Calculated properties

DFT-PBEsol predicts that Cl on the Si site at the Σ3 (112)[1-10] symmetric tilt GB in CaF₂-type CoSi<sub>2</sub> (boundary loaded with 0.96 solute atoms per nm²) (remark: not checked against measurements) has an E<sub>seg</sub> (best site, relative to the matching site in bulk CoSi<sub>2</sub>, negative if bound) of -0.95 eV.